According to HSE06 ΔSCF on r2SCAN+rVV10 geometries, a surface Cu atom (bonded to O; 2.9 Å below the adsorbate-free surface's top heavy atom; one of 3 alike) beside reacted AlMe2(OiPr) (split into C4H10AlO (on Cu and O) and CH3 (on O)) on clean (111)-oriented Cu2O surface (θ = 0.81 nm⁻²) (remark: its lab check passed, but had no case like this; another termination may be more stable; the surface is metastable, as it has a lower form; includes a rearrangement of the slab; other products may be lower; less sure for a transition metal in a compound) has a Cu 2p3/2 binding energy shift relative to the substrate peak of 0.22 eV.